Computed values

LiZn (space group P4/mmm); DFT-PBEsol; cell parameter a 3.029 Å; c-axis length 3.032 Å
In<sub>3</sub>GaSe<sub>3</sub>S, substitutional Pb on the In site (Pb<sub>In</sub>) (next to 1 In, 1 S and 2 Se) in a sheet, 16.7% Pb; DFT-r2SCAN; distance between the outermost atomic planes 5.447 Å; average nearest-neighbor distance at the 4-coordinate dopant site 2.828 Å; change in the in-plane area per atom 2.657 %